crystal  case  functional  result
the transition state of the gas-phase ligand exchange MoO2I2 + TiCl4 → MoO2ClI + TiCl3I  singlet path, step 1 of 2  ωB97X-D3(BJ)  distance between the Mo and I atoms whose bond is broken in the reaction 2.63 Å; Mo-I MBO (bond broken on reaction) 0.94; distance between the Ti and Cl atoms whose bond is broken in the reaction 2.24 Å; Ti-Cl MBO (bond broken on reaction) 0.93; Mo–Cl distance (bond formed in the reaction) 2.97 Å; bond order (Mayer) of the Mo–Cl bond formed on going from reactants to products 0.25
gas-phase reaction MoI₄ + N₂H₄ → Mo(NH₂NH)I₃ + HI  -  ωB97X-D3(BJ)  bond length r(Mo–I) (reactant 1, reacting bond) 2.53 Å; Mayer bond order of the reacting Mo-I bond in the first reactant 1.28; q_Hirshfeld(Mo) in the first reactant 0.34 e; internuclear distance of the reacting H–N bond in the second reactant 1.02 Å; second-reactant Mayer bond order for the H–N bond that undergoes reaction 0.99